{"formula": "atomic I adsorbed on Si-terminated CoSi2(111) precovered with 6.3 I per nm²", "case": "simulation cell of 1.12 nm² in the surface plane", "xc": "r2SCAN+rVV10//rev-vdW-DF2", "remark": "the same calculation in rev-vdW-DF2 missed its lab check on clean surfaces", "E_ads (negative if bound) [eV]": -2.14, "change in E_ads with respect to the pristine surface (positive = less strongly bound) [eV]": 0.49}
{"formula": "SiMe3(NMe2) adsorbed on amorphous HfO2 with 6.7 OH per nm²", "case": "coverage 0.84 per nm², intact", "xc": "ωB97M-V//r2SCAN+rVV10", "remark": "not checked against measurements; one small patch, and a learned potential made the glass", "adsorption energy E_ads (negative = exothermic) [eV]": -1.32}
{"formula": "EtCOOH adsorbed on amorphous Si3N4 with 4.3 NH2 and 4.3 NH per nm²", "case": "adsorbed without dissociation, 0.86/nm²", "xc": "rev-vdW-DF2//r2SCAN+rVV10", "remark": "not checked against measurements; one small patch, and a learned potential made the glass; the surface is metastable, as it has a lower form", "adsorption energy E_ads (negative = exothermic) [eV]": -0.97}
{"formula": "SiH3N(C(CH3)(NCH3))(CH3) on Co/Si-terminated CoSi(100)", "xc": "r2SCAN+rVV10//rev-vdW-DF2", "remark": "the same calculation in rev-vdW-DF2 missed its lab check; some starts fell apart, so it may be short-lived; the slab's lower magnetic state isn't used", "E_ads (negative if bound) [eV]": -3.07, "formation energy with CH4(g), NH3(g), SiH4(g) and H2(g) as reference species [eV]": 1.80}
{"formula": "Ga(NMe2)3 adsorbed on hydroxylated wurtzite ZnO(0001), with 5.6 bridging OH per nm²", "case": "adsorbed without dissociation, 0.92/nm²", "xc": "RPBE-D3//r2SCAN+rVV10", "remark": "not checked against measurements; the slab has an unscreened polarization field; counts from the monomer, though the vapour can be largely dimers; a bond of the surface opens", "adsorption energy E_ads (negative = exothermic) [eV]": -3.53}
{"formula": "SiMe4 adsorbed on bare β-Ga2O3(010)", "case": "adsorbed without dissociation, 0.73/nm²", "xc": "r2SCAN+rVV10", "remark": "not checked against measurements; the surface is metastable, as it has a lower form", "adsorption energy E_ads (negative = exothermic) [eV]": -0.90}
{"formula": "CH2F2/α-quartz SiO2(0001), geminal silanol density 9.7 nm⁻²", "case": "adsorbed without dissociation, 0.70/nm²", "xc": "r2SCAN+rVV10", "remark": "this method missed its lab check", "adsorption energy E_ads (negative = exothermic) [eV]": -0.30}
{"formula": "Al(CH3CH(CH2)CH3)2Cl adsorbed on Al-terminated γ-TiAl(110)", "xc": "rev-vdW-DF2", "remark": "this method missed its lab check; some starts fell apart, so it may be short-lived", "E_ads (negative if bound) [eV]": -1.53, "E_f (vs. Al(s), CH4(g), HCl(g), H2(g)) [eV]": 2.48}
{"formula": "clean monoclinic ZrO2(001) substrate after SiCl4 adsorption", "case": "adsorbed without dissociation, 0.93/nm²", "xc": "ωB97M-V//r2SCAN+rVV10", "remark": "not checked against measurements; the surface is metastable, as it has a lower form; at best metastable, as a reacted form is lower in r2SCAN+rVV10", "adsorption energy E_ads (negative = exothermic) [eV]": -1.90}
{"formula": "cyclo[CH2CH2CH2CHCH] adsorbed on Si-terminated ZrSi2(021) (axes c < a < b)", "xc": "rev-vdW-DF2", "remark": "this method missed its lab check", "E_ads (negative if bound) [eV]": -1.32, "formation energy (reference species: CH4(g), H2(g)) [eV]": 3.49}
{"formula": "CH3 adsorbed on Mo(111)", "xc": "r2SCAN+rVV10//rev-vdW-DF2", "remark": "the same calculation in rev-vdW-DF2 missed its lab check", "E_ads (negative if bound) [eV]": -2.43, "formation energy (reference species: CH4(g), H2(g)) [eV]": -0.08}
{"formula": "SiCl2 adsorbed on Ru(0001)", "xc": "RPBE//rev-vdW-DF2", "remark": "the same calculation in rev-vdW-DF2 missed its lab check", "E_ads (negative if bound) [eV]": -2.49, "ΔE_form with HCl, SiH4 and H2 gases as the energy reference [eV]": -2.58}
{"formula": "CF2 on Ge(100)-(2×1) with each dimer atom capped by a single H", "case": "adsorbed without dissociation, 0.78/nm²", "xc": "rev-vdW-DF2//r2SCAN+rVV10", "remark": "not checked against measurements; at best metastable, as a reacted form is lower in r2SCAN+rVV10", "adsorption energy E_ads (negative = exothermic) [eV]": -0.37}
{"formula": "atomic Br adsorbed on bare anatase TiO2(101)", "case": "coverage 0.86 per nm²", "xc": "rev-vdW-DF2//r2SCAN+rVV10", "remark": "not checked against measurements", "adsorption energy E_ads (negative = exothermic) [eV]": -0.55, "binding energy relative to ½ Br2 (negative = more stable than ½ Br2) [eV]": 0.69}
{"formula": "Ti(C5Me5)(OMe)3 adsorbed on hydroxylated α-Al2O3(0001), with 15.3 bridging OH per nm²", "case": "adsorbed without dissociation, 0.73/nm²", "xc": "rev-vdW-DF2//r2SCAN+rVV10", "remark": "not checked against measurements", "adsorption energy E_ads (negative = exothermic) [eV]": -0.96}
{"formula": "HCl on AlN(10-10) with every top Al capped by one NH2 and every top N capped by one H", "case": "adsorbed without dissociation, 1.08/nm²", "xc": "RPBE-D3//r2SCAN+rVV10", "remark": "not checked against measurements; at best metastable, as a reacted form is lower in r2SCAN+rVV10", "adsorption energy E_ads (negative = exothermic) [eV]": -0.17}
{"formula": "SiH2 on Si(100)-(2×1) with each dimer atom capped by a single H", "case": "adsorbed without dissociation, 0.85/nm²", "xc": "RPBE-D3//r2SCAN+rVV10", "remark": "not checked against measurements; at best metastable, as a reacted form is lower in r2SCAN+rVV10", "adsorption energy E_ads (negative = exothermic) [eV]": -1.07}
{"formula": "MoF4 adsorbed on the Si-terminated Mo3Si(110) surface", "xc": "rev-vdW-DF2", "remark": "this method missed its lab check; a bond is so stretched that an adsorbate may be little more than its pieces", "E_ads (negative if bound) [eV]": -3.41, "energy of formation from Mo(s), HF(g) and H2(g) [eV]": -3.04}
{"formula": "InMe3 adsorbed on θ-TaN(0001), with a full layer of NH in the places of the next N", "case": "coverage 1.12 per nm², intact", "xc": "vdW-DF2", "remark": "not checked against measurements; an idealized termination", "adsorption energy E_ads (negative = exothermic) [eV]": -0.58}
{"formula": "CH2NH adsorbed on Ni/Si-terminated NiSi(010) (axes b < a < c)", "xc": "RPBE//rev-vdW-DF2", "remark": "the same calculation in rev-vdW-DF2 missed its lab check", "E_ads (negative if bound) [eV]": -1.71, "ΔE_form with CH4, NH3 and H2 gases as the energy reference [eV]": 0.75}
{"formula": "C2H4/TiN(100), clean surface", "case": "adsorbed without dissociation, 0.86/nm²", "xc": "rev-vdW-DF2", "remark": "the same calculation in r2SCAN+rVV10 missed its lab check", "adsorption energy E_ads (negative = exothermic) [eV]": -0.44}
{"formula": "iPrOH adsorbed on bare Ti(0001)", "case": "adsorbed without dissociation, 0.84/nm²", "xc": "vdW-DF2", "remark": "the same calculation in r2SCAN+rVV10 missed its lab check; at best metastable, as a reacted form is lower in r2SCAN+rVV10", "adsorption energy E_ads (negative = exothermic) [eV]": -0.99}
{"formula": "CpH adsorbed on Si-terminated tetragonal MoSi2(112)", "xc": "RPBE//rev-vdW-DF2", "remark": "the same calculation in rev-vdW-DF2 missed its lab check", "E_ads (negative if bound) [eV]": -0.84, "formation energy (reference species: CH4(g), H2(g)) [eV]": 5.66}
{"formula": "NH3 adsorbed on Pt(111)-(2×2)-O with 0.25 ML O in fcc hollows", "case": "adsorbed without dissociation, 0.94/nm²", "xc": "r2SCAN+rVV10", "remark": "not checked against measurements", "adsorption energy E_ads (negative = exothermic) [eV]": -1.40}